Simulation summary

With optB88-vdW//r2SCAN+rVV10, we obtain for the reaction [C4H9S]* + SiH3(NiPr2) → NiPr2* + [C4H9S]SiH3 (SiH3(NiPr2) = (diisopropylamino)silane) at a full inhibitor layer of butanethiol (bound by BuSH → C4H9S* + ½ H2; 6.1 per nm²) on bare (110) face of tungsten (1.48 nm² cell) (remark: not checked against measurements; from a constrained structure, not a true saddle) a ΔE‡ relative to the separated reactants of 7.80 eV and a surface reaction barrier starting from the adsorbed state of 8.33 eV.
With rev-vdW-DF2//r2SCAN+rVV10, we obtain for the reaction O-H* + RuCpEt(CO)2 → O-RuEt(CO)2* + CpH (RuCpEt(CO)2 = dicarbonyl(cyclopentadienyl)(ethyl)ruthenium) at a full inhibitor layer of acetic acid (bound by AcOH + OH* → C2H3O2* + H2O; 3.4 per nm²) on amorphous SiO2 with 4.1 OH per nm² (1.45 nm² cell) (remark: not checked against measurements; one patch of a glass that a learned potential made; the slab has a lower form) a ΔE‡ relative to the separated reactants of 1.89 eV, a surface reaction barrier starting from the adsorbed state of 2.54 eV, a change in transition-state energy on inhibition, inhibited minus uninhibited, most favourable site on each surface of 1.45 eV, a reaction energy to the adsorbed products, relative to the separated reactants of 0.89 eV and a ΔE_r for non-interacting reactants going to non-interacting products of 1.00 eV.
With HSE06-D3(BJ)//r2SCAN+rVV10, we obtain for the reaction O-H* + Hf(NMe2)4 → O-Hf(NMe2)3* + HNMe2 (Hf(NMe2)4 = tetrakis(dimethylamido)hafnium) at a full inhibitor layer of octylphosphonic acid (bound by OctPO3H2 + OH* → PC8H17O3* + H* + H2O; 5.0 per nm²), less one molecule per cell, on amorphous HfO2 with 6.7 OH per nm² (1.19 nm² cell) (remark: not checked against measurements; from a constrained structure, not a true saddle; one patch of a glass that a learned potential made; the reference layer relaxed to a lower form) a ΔE‡ relative to the separated reactants of 4.93 eV, a surface reaction barrier starting from the adsorbed state of 5.68 eV and a change in transition-state energy on inhibition, inhibited minus uninhibited, most favourable site on each surface of 6.98 eV.
Calculations on the reaction Co(CO)3(NO) → Co(CO)3* + NO* at a full inhibitor layer of butanethiol (bound by BuSH → C4H9S* + ½ H2; 6.1 per nm²) on bare (111) face of copper (1.48 nm² cell) with rev-vdW-DF2//r2SCAN+rVV10 (remark: not checked against measurements; from a constrained structure, not a true saddle; the inhibitors move aside, over an unknown barrier) yield a ΔE‡ relative to the separated reactants of 3.29 eV, a surface reaction barrier starting from the adsorbed state of 3.58 eV and a change in transition-state energy on inhibition, inhibited minus uninhibited, most favourable site on each surface of 3.48 eV.
With optB88-vdW//r2SCAN+rVV10, we obtain for the reaction HfCp(NMe2)3 → Hf(C5H5)(NMe2)2* + NMe2* (HfCp(NMe2)3 = (cyclopentadienyl)tris(dimethylamido)hafnium) at a full inhibitor layer of 1-octanethiol (bound by OctSH → C8H17S* + ½ H2; 5.7 per nm²), less one molecule per cell, on bare (0001) face of ruthenium (1.57 nm² cell) (remark: not checked against measurements; from a constrained structure, not a true saddle; the inhibitors move aside, over an unknown barrier; the reference layer relaxed to a lower form) a ΔE‡ relative to the separated reactants of 5.15 eV, a surface reaction barrier starting from the adsorbed state of 5.95 eV and a change in transition-state energy on inhibition, inhibited minus uninhibited, most favourable site on each surface of 6.85 eV.
Calculations on the reaction CCTBA → Co2(CO)5(C6H10)* + CO* (CCTBA = dicobalt hexacarbonyl tert-butylacetylene) at a full inhibitor layer of butanethiol (bound by BuSH → C4H9S* + ½ H2; 5.6 per nm²), less one molecule per cell, on bare TiN(100) (1.78 nm² cell) with rev-vdW-DF2//r2SCAN+rVV10 (remark: not checked against measurements; from a constrained structure, not a true saddle; the reference layer relaxed to a lower form) yield a ΔE‡ relative to the separated reactants of 4.74 eV and a change in transition-state energy on inhibition, inhibited minus uninhibited, most favourable site on each surface of 6.14 eV.
With optB88-vdW//r2SCAN+rVV10, we obtain for the reaction [C4H9S]* + HfCl4 → Cl* + [C4H9S]HfCl3 at a full inhibitor layer of butanethiol (bound by BuSH → C4H9S* + ½ H2; 5.0 per nm²) on Mo(110) with a (2×1) overlayer of 0.5 ML O in threefold hollow sites (1.82 nm² cell) (remark: not checked against measurements; from a constrained structure, not a true saddle; the products lie above the transition state; the top may be a constrained point on the way into the layer) a ΔE‡ relative to the separated reactants of 0.75 eV.